{"formula": "C-O bond scission in adsorbed CO to give C* + O* on N/Ti-terminated TiN(100)", "xc": "optB88-vdW//rev-vdW-DF2", "remark": "not checked against measurements", "ΔE of reaction with adsorbates at infinite separation [eV]": 0.60}
{"formula": "dimer-reconstructed Si(100)-(2×1) surface with each dimer atom capped by one H", "case": "etch step F2(g) → F (on a further Si) + F (on its neighbour Si), with the surface's Si-Si parted (the first reaction of F2 near the Si-Si dimer bond of (*Si)2(*SiH)SiH; doped with P; P in place of a subsurface Si, two bonds from the site), 1.18 nm² surface cell", "xc": "HSE06-D3(BJ)//r²SCAN+rVV10", "remark": "not checked against measurements; the path was followed in a higher electronic state", "reaction energy referenced to the separated reactants [eV]": -5.88}
{"formula": "the reaction CF3* → CF2* + F* on Cu(111)", "xc": "optB88-vdW//rev-vdW-DF2", "remark": "not checked against measurements", "ΔE of reaction with adsorbates at infinite separation [eV]": 0.23}
{"formula": "reaction Al(C2H5)2(Cp)* → Al(C2H5)2* + (Cp)* on Al-terminated θ-CuAl2(001)", "xc": "r²SCAN+rVV10//rev-vdW-DF2", "remark": "this method puts whole depositions too far uphill", "ΔE of reaction with adsorbates at infinite separation [eV]": -0.22}
{"formula": "clean Ru(0001)", "case": "reaction SiMe3(NHSiMe3) → hmds* + H* (by N-H scission; SiMe3(NHSiMe3) = hexamethyldisilazane), 1.01 nm² supercell", "xc": "r²SCAN+rVV10", "remark": "not checked against measurements", "adsorbed-product state energy with respect to the isolated reactants (with annealing of the surface) [eV]": -1.14}
{"formula": "a-Si2N2O with mixed termination (1.7 NH2 + 3.4 OH + 3.4 NH per nm²)", "case": "reaction O-H* + SiHCl3 → O-SiHCl2* + HCl, 1.18 nm² supercell", "xc": "optB88-vdW//r²SCAN+rVV10", "remark": "not checked against measurements; its edge-sharing tetrahedra may be unusually reactive; one patch of a glass that a learned potential made; the slab has a lower form", "reaction energy from the separated reactants to the separated products [eV]": -0.63}
{"formula": "clean W(110)", "case": "reaction [C2H6N]* + AlMe2(OiPr) → Me* + [C2H6N]AlMe(OiPr) (AlMe2(OiPr) = isopropoxodimethylaluminium) at a full inhibitor layer of bis(dimethylamino)dimethylsilane (bound by SiMe2(NMe2)2 → SiC4H12N* + C2H6N*; 1.3 per nm²), 1.48 nm² supercell", "xc": "optB88-vdW//r²SCAN+rVV10", "remark": "not checked against measurements; the separated products may be too high", "reaction energy from the separated reactants to the separated products [eV]": 0.91}
{"formula": "amorphous HfO2 film surface with an areal OH density of 6.7/nm²", "case": "reaction [C6H13S]* + HfCl4 → Cl* + [C6H13S]HfCl3 at a full inhibitor layer of hexanethiol (bound by HexSH + OH* → C6H13S* + H2O; 4.2 per nm²), 1.19 nm² supercell", "xc": "ωB97M-V//r²SCAN+rVV10", "remark": "not checked against measurements; in the adsorbed product the ligand only bridges to the surface; one patch of a glass that a learned potential made; other bonds change too", "ΔE_rxn (separated reactants → adsorbed products) [eV]": -0.61}
{"formula": "hydroxylated m-ZrO2(-111) surface (4.5 bridging OH/nm²)", "case": "reaction O-H* + HfCp2Cl2 → O-Hf(C5H5)Cl2* + CpH (HfCp2Cl2 = dichlorobis(cyclopentadienyl)hafnium), 1.33 nm² supercell", "xc": "r²SCAN+rVV10", "remark": "not checked against measurements; other bonds change too; the gaseous product is hardly bound there", "ΔE_rxn (separated reactants → adsorbed products) [eV]": -0.89}
{"formula": "dissociation step *CC(O)CHC(C)O → *CC(O)CHCO + *C on the (111) facet of Mo", "xc": "r²SCAN+rVV10//rev-vdW-DF2", "remark": "not checked against measurements", "ΔE of reaction with adsorbates at infinite separation [eV]": -0.16}
{"formula": "Cl atom transfer from adsorbed SiCl2I2 to the Si-terminated C54-TiSi2(111) surface, leaving SiClI2*", "xc": "optB88-vdW//rev-vdW-DF2", "remark": "not checked against measurements", "ΔE of reaction with adsorbates at infinite separation [eV]": -0.85}
{"formula": "4H-SiC(0001) slab with every top-layer silicon atom terminated by one hydrogen atom", "case": "reaction Si-H* + MoOCl4 → Si-Cl* + MoHOCl3, 0.98 nm² supercell", "xc": "r²SCAN+rVV10", "remark": "not checked against measurements; on the hexagonally stacked one of this polytype's two terraces", "ΔE_rxn (separated reactants → adsorbed products) [eV]": -0.73, "reaction energy from the separated reactants to the separated products [eV]": -0.35, "energy cost of desorbing the volatile by-product [eV]": 0.37}
{"formula": "loss of bromine from Al(CH3CH(CH2)CH3)2Br* to form Al(CH3CH(CH2)CH3)2* and Br* on aluminum-terminated Al3Ta(110)", "xc": "rev-vdW-DF2", "remark": "this method puts whole depositions too far uphill", "ΔE of reaction with adsorbates at infinite separation [eV]": 0.25}
{"formula": "clean Pt(111)", "case": "reaction HfCp2Me2 → Hf(C5H5)Me2* + C5H5* (HfCp2Me2 = bis(cyclopentadienyl)dimethylhafnium), 1.07 nm² supercell", "xc": "rev-vdW-DF2//r²SCAN+rVV10", "remark": "not checked against measurements; its electronic state is in doubt", "ΔE_rxn (separated reactants → adsorbed products) [eV]": -1.95}
{"formula": "dissociation of adsorbed CH3OH into CH2OH* and H* on Al-terminated Al3Ti(110)", "xc": "RPBE//rev-vdW-DF2", "remark": "not checked against measurements", "ΔE of reaction with adsorbates at infinite separation [eV]": 0.54}
{"formula": "SiO2(101) surface (α-cristobalite) bearing 4.9 OH/nm² as single silanols", "case": "reaction O-Hf(NEtMe)3* + O → O-Hf(NEtMe)2(NMeCHMe)* + OH (hydrogen abstraction by a radical; following O-H* + Hf(NEtMe)4 → O-Hf(NEtMe)3* + HNEtMe; the grafted Hf is bonded to one O and one OH of the surface), 1.63 nm² surface cell", "xc": "HSE06-D3(BJ)//r²SCAN+rVV10", "remark": "not checked against measurements", "reaction energy from separated reactants to separated products [eV]": -0.59}
{"formula": "conversion of CH* + O* to OH* + C* on the Co(0001) slab", "xc": "optB88-vdW//rev-vdW-DF2", "remark": "not checked against measurements", "ΔE of reaction with adsorbates at infinite separation [eV]": 0.62}
{"formula": "reaction (Cp)* → CHCHCHCHCH* on Si-terminated CoSi2(111)", "xc": "rev-vdW-DF2", "remark": "not checked against measurements", "ΔE of reaction with adsorbates at infinite separation [eV]": -0.07}
{"formula": "elementary step CH2CHCH2* → CH2CHCH* + H* on the Si-terminated (011) surface of IrSi (axes b < a < c)", "xc": "r²SCAN+rVV10//rev-vdW-DF2", "remark": "not checked against measurements", "ΔE of reaction with adsorbates at infinite separation [eV]": 0.05}
{"formula": "native oxide of molybdenum, modeled as amorphous MoO3 with 4.1 OH per nm²", "case": "reaction O-H* + MoCl5 → O-MoCl4* + HCl at a full inhibitor layer of ethanol (bound by EtOH + OH* → C2H5O* + H2O; 3.4 per nm²), less one molecule per cell,, 1.46 nm² supercell", "xc": "HSE06-D3(BJ)//r²SCAN+rVV10", "remark": "not checked against measurements; one patch of a glass that a learned potential made", "ΔE_rxn (separated reactants → adsorbed products) [eV]": -1.01}
{"formula": "the reaction CH3CC* → CH2CC* + H* on N-terminated ε-TaN(10-11)", "xc": "RPBE//rev-vdW-DF2", "remark": "not checked against measurements", "ΔE of reaction with adsorbates at infinite separation [eV]": -0.75}
{"formula": "surface reaction SiH2OCH(CH2N(CH3)2)(CH3)(ads) → SiHOCH(CH2N(CH3)2)(CH3)(ads) + H(ads) on NiSi(111) (Ni/Si termination)", "xc": "r²SCAN+rVV10//rev-vdW-DF2", "remark": "not checked against measurements; the surface itself rearranges", "ΔE of reaction with adsorbates at infinite separation [eV]": -0.62}
{"formula": "decomposition of chemisorbed or physisorbed AlH3F to surface-bound AlH3 and F on Al/Ir-terminated IrAl(110)", "xc": "r²SCAN+rVV10//rev-vdW-DF2", "remark": "this method puts whole depositions too far uphill; a bond is so stretched that an adsorbate may be little more than its pieces", "ΔE of reaction with adsorbates at infinite separation [eV]": 1.31}
{"formula": "H loss from CH3NH2* to give CH2NH2* and H* on the Si-terminated (210) facet of HfSi (axis convention b < c < a)", "xc": "optB88-vdW//rev-vdW-DF2", "remark": "not checked against measurements", "ΔE of reaction with adsorbates at infinite separation [eV]": 0.77}
{"formula": "surface reaction Al(C2H5)3* + CoCl2* ⟶ Al(C2H5)3Cl* + CoCl* on the Al/Co-terminated CoAl(110) slab", "xc": "r²SCAN+rVV10//rev-vdW-DF2", "remark": "this method puts whole depositions too far uphill; the energy of spin polarization is rev-vdW-DF2's; the program warned about an electronic state; the slab's lower magnetic state isn't used", "ΔE of reaction with adsorbates at infinite separation [eV]": -0.18}
{"formula": "reaction TiHI3* + H* → TiI3* + H2* on Al-terminated γ-TiAl(110)", "xc": "rev-vdW-DF2", "remark": "this method puts whole depositions too far uphill", "ΔE of reaction with adsorbates at infinite separation [eV]": 1.00}
{"formula": "SiH3SiH2* → SiH3* + SiH2* on Ni-terminated δ-Ni2Si(100) (b < a < c)", "xc": "optB88-vdW//rev-vdW-DF2", "remark": "not checked against measurements; a bond is so stretched that an adsorbate may be little more than its pieces", "ΔE of reaction with adsorbates at infinite separation [eV]": -0.21}
{"formula": "OSG (SiCOH) with a Si-CH2-Si to Si-O-Si ratio of 1:3 (Si32C16O48H32 cell)", "case": "reaction Si-C + HF → Si-F + H-C of one molecule with one Si-C bond, at a typical Si–C linkage of 1.85 Å, target Si bonded to 2 O and 2 C, leaving C to 2 H and 2 Si, with Si–C–X angles of 105°, 109° and 118°", "xc": "PBE0-D3(BJ) on r²SCAN+rVV10 geometries", "remark": "the same calculation in r2SCAN+rVV10 missed its lab check on reaction energies; the glass is a bond-switching model", "product-state energy with the free molecule plus empty glass as the zero of energy (negative = more stable) [eV]": -0.58}
{"formula": "Al(CH3)3Cl* + RuCl(CO)3* → Ru(CH3)Cl(CO)3* + Al(CH3)2Cl* on RuAl(100) (Al termination)", "xc": "RPBE//rev-vdW-DF2", "remark": "this method puts whole depositions too far uphill; an adsorbate has partly split", "ΔE of reaction with adsorbates at infinite separation [eV]": 0.35}
{"formula": "CH3COH(ads) → CH3CO(ads) + H(ads) on the Rh(111) surface", "xc": "r²SCAN+rVV10//rev-vdW-DF2", "remark": "not checked against measurements; the slab's lower magnetic state isn't used", "ΔE of reaction with adsorbates at infinite separation [eV]": -0.71}
{"formula": "amorphous Al2O3 film surface with an areal OH density of 7.2/nm²", "case": "reaction O-H* + Mo(MeCp)(CO)2(NO) → O-Mo(CO)2(NO)* + MeCpH (Mo(MeCp)(CO)2(NO) = dicarbonyl(methylcyclopentadienyl)(nitrosyl)molybdenum) at a full inhibitor layer of acetylacetone (enol) (bound by Hacac + OH* → C5H7O2* + H2O; 3.6 per nm²), 1.11 nm² supercell", "xc": "HSE06-D3(BJ)//r²SCAN+rVV10", "remark": "not checked against measurements; a surface atom is drawn up, over an unknown barrier; one patch of a glass that a learned potential made; the slab has a lower form", "ΔE_rxn (separated reactants → adsorbed products) [eV]": 2.12, "reaction energy from the separated reactants to the separated products [eV]": 1.74}
{"formula": "F/NH-terminated amorphous Si3N4 (4.3 F nm⁻², 4.3 NH nm⁻²)", "case": "reaction HfCp(NMe2)3 → Hf(C5H5)(NMe2)2* + NMe2* (opening one of the surface's Si-N bonds; HfCp(NMe2)3 = (cyclopentadienyl)tris(dimethylamido)hafnium), 1.16 nm² supercell", "xc": "optB88-vdW//r²SCAN+rVV10", "remark": "not checked against measurements; its edge-sharing tetrahedra may be unusually reactive; one patch of a glass that a learned potential made; the slab has a lower form", "ΔE_rxn (separated reactants → adsorbed products) [eV]": -1.33}